Task: estimate the ωB97X-D3(BJ) result for the gas-phase protolysis Al(CH3)ClF + HF → AlClF2 + CH4.
Answer: reaction entropy change ΔS at 298 K and a pressure of 1 bar -17.8 J/(mol K) and ΔZPE_rxn 6.2 kJ/mol

Q: What does ωB97X-D3(BJ) give for the ligand-exchange pathway from ScHBr2 + BH3 to ScH2Br + BH2Br in the gas phase?
A: The reaction entropy change ΔS at 298 K and a pressure of 1 bar is 13.3 J/(mol K) and the ΔZPE_rxn is -4.7 kJ/mol.

Task: estimate the ωB97X-D3(BJ) result for the gas-phase ligand exchange Ta((CH3)3CN)(N(CH3)2)3 + AlH3 → TaH((CH3)3CN)(N(CH3)2)2 + AlH2(N(CH3)2).
Answer: reaction entropy change ΔS at 298 K and a pressure of 1 bar 37.3 J/(mol K)

Q: What does ωB97X-D3(BJ) give for the ligand-exchange pathway from Al(CH3)2Cl + GeH4 to AlH(CH3)Cl + GeH3CH3 in the gas phase?
A: The reaction entropy change ΔS at 298 K and a pressure of 1 bar is 10.2 J/(mol K) and the ΔZPE_rxn is 2.6 kJ/mol.

Q: What does ωB97X-D3(BJ) give for the gas-phase protolysis Pt(MeCp)(CH3)3 + N2H4 → Pt(NH2NH)(MeCp)(CH3)2 + CH4?
A: The reaction entropy change ΔS at 298 K and a pressure of 1 bar is -38.1 J/(mol K).

Task: estimate the ωB97X-D3(BJ) result for gas-phase abstraction from B(CH3)3 by CF3 to form B(CH2)(CH3)2 and CHF3.
Answer: reaction entropy change ΔS at 298 K and a pressure of 1 bar 3.0 J/(mol K) and ΔZPE_rxn 2.5 kJ/mol

Task: estimate the ωB97X-D3(BJ) result for the gas-phase ligand exchange Cu(acac)2 + Al(CH3)3 → Cu(acac)(CH3) + Al(acac)(CH3)2 (acac: acetylacetonate).
Answer: reaction entropy change ΔS at 298 K and a pressure of 1 bar 12.8 J/(mol K) and ΔZPE_rxn 2.9 kJ/mol

Task: estimate the ωB97X-D3(BJ) result for the gas-phase ligand exchange Co(Me-amd)2 + SiH2Cl2 → Co(Me-amd)Cl + SiH2ClN(C(CH3)(NCH3))(CH3) (Me-amd: N,N'-dimethylacetamidinate).
Answer: reaction entropy change ΔS at 298 K and a pressure of 1 bar 18.7 J/(mol K) and ΔZPE_rxn 4.0 kJ/mol

Q: What does ωB97X-D3(BJ) give for the gas-phase protolysis Mo(CH3O)2Cl2 + CH3OH → Mo(CH3O)3Cl + HCl?
A: The reaction entropy change ΔS at 298 K and a pressure of 1 bar is -25.6 J/(mol K) and the ΔZPE_rxn is -10.9 kJ/mol.

Task: estimate the PBE0-D3(BJ) result for the gas-phase reaction [Ga(SiH3)3]2 → 2 Ga(SiH3)3 (remark: not checked against measurements).
Answer: molar reaction entropy Δ_rS_m at 298 K and 1 bar 198 J/(mol K)

Q: What does ωB97X-D3(BJ) give for the ligand-exchange pathway from Rh(CH3)3F3 + Al(CH3)3 to Rh(CH3)4F2 + Al(CH3)2F in the gas phase (remark: a species has a lower, rearranged form)?
A: The reaction entropy change ΔS at 298 K and a pressure of 1 bar is -16.6 J/(mol K) and the ΔZPE_rxn is 14.2 kJ/mol.

Task: estimate the ωB97X-D3(BJ) result for the gas-phase reaction C6H5NH2 + SiCl(OSiH3)3 → HCl + Si(OSiH3)3(NHC6H5) (second reactant: a molecular model of a chloride; surface modeled: silica).
Answer: reaction entropy change ΔS at 298 K and a pressure of 1 bar -46.1 J/(mol K)

Q: What does ωB97X-D3(BJ) give for the gas-phase formation of AlH3 and C2H6 from AlH2(C2H5) and H2 by protonolysis?
A: The reaction entropy change ΔS at 298 K and a pressure of 1 bar is 0.6 J/(mol K) and the ΔZPE_rxn is 15.6 kJ/mol.

Q: What does ωB97X-D3(BJ) give for the gas-phase oxidative addition of CH3OH to IrCl(CO)3 to form IrH(CH3O)Cl(CO)3?
A: The reaction entropy change ΔS at 298 K and a pressure of 1 bar is -166.0 J/(mol K) and the ΔZPE_rxn is 0.4 kJ/mol.

Q: What does ωB97X-D3(BJ) give for the vapor-phase conversion of HfCl4 to Hf(N(CH3)2)Cl3 by protonolysis with HN(CH3)2 (byproduct HCl)?
A: The reaction entropy change ΔS at 298 K and a pressure of 1 bar is -4.7 J/(mol K) and the ΔZPE_rxn is -13.5 kJ/mol.

Task: estimate the ωB97X-D3(BJ) result for the gas-phase formation of ScClI2 and HCl from ScCl2I and HI by protonolysis.
Answer: reaction entropy change ΔS at 298 K and a pressure of 1 bar -3.8 J/(mol K) and ΔZPE_rxn 2.4 kJ/mol

Task: estimate the ωB97X-D3(BJ) result for the ligand-exchange pathway from WHCl4 + SiH4 to WH2Cl3 + SiH3Cl in the gas phase (remark: a structure keeps a stray imaginary mode).
Answer: reaction entropy change ΔS at 298 K and a pressure of 1 bar 27.2 J/(mol K) and ΔZPE_rxn 0.5 kJ/mol

Q: What does ωB97X-D3(BJ) give for the gas-phase formation of Si(CH3)(OCH3)3 and CH4 from Si(CH3)2(OCH3)2 and CH3OH by protonolysis?
A: The reaction entropy change ΔS at 298 K and a pressure of 1 bar is -19.1 J/(mol K) and the ΔZPE_rxn is -1.3 kJ/mol.

Task: estimate the ωB97X-D3(BJ) result for the gas-phase formation of Sn(CH3)(NH2)3 and CH4 from Sn(CH3)2(NH2)2 and NH3 by protonolysis.
Answer: reaction entropy change ΔS at 298 K and a pressure of 1 bar -9.7 J/(mol K) and ΔZPE_rxn 0.0 kJ/mol

Q: What does ωB97X-D3(BJ) give for the gas-phase formation of WH3Cl3 and HCl from WH2Cl4 and H2 by protonolysis?
A: The reaction entropy change ΔS at 298 K and a pressure of 1 bar is 21.6 J/(mol K) and the ΔZPE_rxn is 10.3 kJ/mol.

Q: What does ωB97X-D3(BJ) give for the gas-phase abstraction Ru(MeCp)2 + H → Ru(cyclo[C(CH2)CHCHCHCH])(MeCp) + H2?
A: The reaction entropy change ΔS at 298 K and a pressure of 1 bar is 24.4 J/(mol K) and the ΔZPE_rxn is -10.1 kJ/mol.

Q: What does ωB97X-D3(BJ) give for the gas-phase formation of GeH(OCH3)3 and H2 from GeH2(OCH3)2 and CH3OH by protonolysis?
A: The reaction entropy change ΔS at 298 K and a pressure of 1 bar is -38.4 J/(mol K) and the ΔZPE_rxn is -17.8 kJ/mol.

Q: What does ωB97X-D3(BJ) give for the gas-phase silylation reaction Ta((CH3)3CN)(N(CH3)2)3 + SiH2Cl2 → Ta((CH3)3CN)(N(CH3)2)2(SiHCl2) + HN(CH3)2?
A: The reaction entropy change ΔS at 298 K and a pressure of 1 bar is 22.1 J/(mol K) and the ΔZPE_rxn is 8.4 kJ/mol.

Q: What does ωB97X-D3(BJ) give for the gas-phase abstraction Cu(CH3NC(CH3)NCH3) + NH2 → Cu(CH3NC(CH3)NCH2) + NH3 (Me-amd: N,N'-dimethylacetamidinate)?
A: The reaction entropy change ΔS at 298 K and a pressure of 1 bar is -12.0 J/(mol K) and the ΔZPE_rxn is 8.3 kJ/mol.

Task: estimate the ωB97X-D3(BJ) result for the ligand-exchange pathway from Hf(CH3O)4 + AlCl3 to Hf(CH3O)3Cl + Al(CH3O)Cl2 in the gas phase.
Answer: reaction entropy change ΔS at 298 K and a pressure of 1 bar 15.5 J/(mol K) and ΔZPE_rxn 3.2 kJ/mol

Q: What does ωB97X-D3(BJ) give for the gas-phase formation of Al(NH2)3 and CH4 from Al(CH3)(NH2)2 and NH3 by protonolysis?
A: The reaction entropy change ΔS at 298 K and a pressure of 1 bar is -21.5 J/(mol K) and the ΔZPE_rxn is -0.6 kJ/mol.

Q: What does ωB97X-D3(BJ) give for the gas-phase formation of Ru(OH)3Cl and HCl from Ru(OH)2Cl2 and H2O by protonolysis?
A: The reaction entropy change ΔS at 298 K and a pressure of 1 bar is -21.7 J/(mol K) and the ΔZPE_rxn is -2.9 kJ/mol.

Q: What does ωB97X-D3(BJ) give for the gas-phase protolysis MoF5 + HCOOH → Mo(HCOO)F4 + HF?
A: The reaction entropy change ΔS at 298 K and a pressure of 1 bar is -47.4 J/(mol K) and the ΔZPE_rxn is -4.1 kJ/mol.

Q: What does ωB97X-D3(BJ) give for the gas-phase oxidative addition Rh(MeCp) + Cl2 → Rh(MeCp)Cl2?
A: The reaction entropy change ΔS at 298 K and a pressure of 1 bar is -163.1 J/(mol K) and the ΔZPE_rxn is 9.6 kJ/mol.

Task: estimate the ωB97X-D3(BJ) result for the gas-phase reaction Rh(EtCp)(CO)2 + NH2 ⟶ Rh(cyclo[C(CHCH3)CHCHCHCH])(CO)2 + NH3, an abstraction.
Answer: reaction entropy change ΔS at 298 K and a pressure of 1 bar 7.9 J/(mol K) and ΔZPE_rxn 2.1 kJ/mol

Task: estimate the ωB97X-D3(BJ) result for the gas-phase abstraction by CH3 from Ir(EtCp)(CO)2, giving Ir(cyclo[C(CHCH3)CHCHCHCH])(CO)2 and CH4.
Answer: reaction entropy change ΔS at 298 K and a pressure of 1 bar 6.7 J/(mol K) and ΔZPE_rxn 2.1 kJ/mol

Q: What does ωB97X-D3(BJ) give for the gas-phase oxidative addition Rh(EtCp)(CO) + SiH2Cl2 → RhH(SiHCl2)(EtCp)(CO)?
A: The reaction entropy change ΔS at 298 K and a pressure of 1 bar is -190.5 J/(mol K) and the ΔZPE_rxn is 8.4 kJ/mol.